DFT results

amorphous InGaZnO4 (cooled at 3 K/ps), H atom (of a hydroxyl; nearest O at 0.988 and 1.87 Å; its O has Zn at 1.99 Å (which has 4 O), Zn at 2.07 Å (4 O), Zn at 2.08 Å (5 O)) at interstitial H (charge -1; as a hydroxyl; nearest metals Zn at 2.3 Å, Zn at 2.6 Å, Zn at 2.6 Å, In at 2.7 Å and Zn at 2.9 Å) by LAK on r2SCAN geometries (remark: such values missed their lab check, which had only other elements; a learned potential made the glass; metals trap two of the electrons, and in HSE06 such forms are almost never as stable as charge +1; includes a lasting rearrangement of the glass) => ²H C_Q 0.226 MHz, η (EFG) 0.07